Calculations on W incorporated on the Ti sublattice (W_Ti) (site 1 of 3) in Ti₄Ni₃ in No. 148 (1 in 16) with r²SCAN+rVV10 yield a density of states within about 0.4 eV of the Fermi level of 1.146 states/eV per atom. Calculations on neutral B in an interstitial position (Bᵢ) in TaWRu₆ in No. 123 (32-atom cell) with HSE06 yield a density of states within about 0.4 eV of the Fermi level of 0.703 states/eV per atom. With v2-sregTM, we obtain for HfZr₂CrN₄ in No. 119 a density of states within about 0.4 eV of the Fermi level of 0.361 states/eV per atom, a spin polarisation near the Fermi level of 27.76 % and a largest spin moment on one atom of 2.930 μB. With LDA, we obtain for MgNi₄Al₈ in No. 12 a density of states within about 0.4 eV of the Fermi level of 0.333 states/eV per atom. Calculations on Sn incorporated on the In sublattice (Sn_In) (site 1 of 2) in YZnIn₆ in No. 123 (1 in 24) with HSE06 yield a density of states within about 0.4 eV of the Fermi level of 0.418 states/eV per atom. With r²SCAN+D3(BJ)-ATM, we obtain for a neutral C self-interstitial (Cᵢ) in V₃C in No. 59 (32-atom cell) a density of states within about 0.4 eV of the Fermi level of 0.564 states/eV per atom. Calculations on Cu substituting for Ni in ZrNi2Si2 in I4/mmm (1 in 10) with LDA yield a density of states within about 0.4 eV of the Fermi level of 0.549 states/eV per atom. With r²SCAN+D3(BJ)-ATM, we obtain for Pd₃Ge in No. 140 a density of states within about 0.4 eV of the Fermi level of 0.298 states/eV per atom. Calculations on YSc₃Al₄ in No. 229 with HSE03 yield a density of states within about 0.4 eV of the Fermi level of 0.383 states/eV per atom. Calculations on UWC₂ in No. 62 with LDA+SOC yield a density of states within about 0.4 eV of the Fermi level of 0.968 states/eV per atom. Calculations on CaLa3Te4 in P63/mmc with PBEsol yield a density of states within about 0.4 eV of the Fermi level of 0.580 states/eV per atom, a shear modulus (Hill average) of 20.16 GPa, a Young's modulus (Hill average) of 53.75 GPa, an elastic constant C11 of 69.97 GPa, an elastic constant C12 of 39.40 GPa and an elastic constant C13 of 48.11 GPa. Calculations on P incorporated on the Bi sublattice (P_Bi) in SrPd₂Bi in No. 166 (1 in 8) with MS1 (remark: doubtful) yield a density of states within about 0.4 eV of the Fermi level of 0.453 states/eV per atom. Calculations on Ru2CoNi2Al3 in R3m with TASK yield a density of states within about 0.4 eV of the Fermi level of 0.530 states/eV per atom, a spin polarisation near the Fermi level of -49.77 % and a largest spin moment on one atom of 2.280 μB. Calculations on Hf incorporated on the Zr sublattice (Hf_Zr) in ZrIrPt₂ in No. 123 (1 in 8) with PBEsol yield a density of states within about 0.4 eV of the Fermi level of 0.524 states/eV per atom. With r²SCAN, we obtain for Cr₃PdN in No. 221 (remark: not the ground state; doubtful) a density of states within about 0.4 eV of the Fermi level of 1.249 states/eV per atom. Calculations on Li incorporated on the Ag sublattice (Li_Ag) (next to 3 Ag, 12 Au and 1 Sr) in SrAu₈Ag₃ in No. 8 (1 in 9) with PBEsol yield a density of states within about 0.4 eV of the Fermi level of 0.250 states/eV per atom. With PBEsol, we obtain for GaAl₂B₂P₃N₂ in No. 44 a density of states within about 0.4 eV of the Fermi level of 0.148 states/eV per atom. Calculations on Au incorporated on the Nb sublattice (Au_Nb) in Nb₂GaC MAX phase in No. 194 (25% Au) with rSCAN yield a density of states within about 0.4 eV of the Fermi level of 0.426 states/eV per atom. Calculations on Sb incorporated on the In sublattice (Sb_In) in Pd₃In in No. 221 (1 in 8) with LDA yield a density of states within about 0.4 eV of the Fermi level of 0.725 states/eV per atom. Calculations on Ba₂Pd₄SbBi₃ in No. 21 with AM05 yield a density of states within about 0.4 eV of the Fermi level of 0.512 states/eV per atom. With PBEsol, we obtain for ZrTa2 in P63/mmc a density of states within about 0.4 eV of the Fermi level of 1.343 states/eV per atom. With BEEF-vdW, we obtain for a neutral Ge-on-Si antisite defect (Ge_Si) (site 3 of 4) in Si₄GeSn₃ in No. 156 (32-atom cell) a density of states within about 0.4 eV of the Fermi level of 0.047 states/eV per atom. Calculations on HfZrGe in No. 189 with PBEsol yield a density of states within about 0.4 eV of the Fermi level of 0.657 states/eV per atom. With r²SCAN, we obtain for Ba₅Al₅P in No. 187 a density of states within about 0.4 eV of the Fermi level of 0.368 states/eV per atom. Calculations on W substituting for Ti in Zr3Ti3Ge2P in P-62m (1 in 9) with TM yield a density of states within about 0.4 eV of the Fermi level of 0.572 states/eV per atom. With r²SCAN, we obtain for Y₆Te₃Se₂ in No. 12 a density of states within about 0.4 eV of the Fermi level of 0.570 states/eV per atom. With HSEsol+SOC, we obtain for Zr incorporated on the Ta sublattice (Zr_Ta) (site 5 of 5) in Ta₅C₂N₃ in No. 8 (1 in 15) a density of states within about 0.4 eV of the Fermi level of 0.379 states/eV per atom. Calculations on Bi incorporated on the Ti sublattice (Bi_Ti) in Ti₂ZnN MAX phase (25% Bi) with OFR2 yield a density of states within about 0.4 eV of the Fermi level of 0.469 states/eV per atom. Calculations on Cu substituting for Pd (next to 6 Au and 6 Pd) in Pd5Au6 in C2/m (1 in 15) with HSE06 yield a density of states within about 0.4 eV of the Fermi level of 0.356 states/eV per atom. Calculations on sudovikovite (PtSe₂) with HSE06 yield a density of states within about 0.4 eV of the Fermi level of 0.198 states/eV per atom. With r²SCAN+SOC, we obtain for a neutral Nb vacancy in NbCrN in P4/nmm (24-atom cell) a density of states within about 0.4 eV of the Fermi level of 0.413 states/eV per atom. Calculations on Bi substituting for Cu in MgCu2O3 in Pmmn (6.25% Bi) with LDA yield a density of states within about 0.4 eV of the Fermi level of 0.408 states/eV per atom.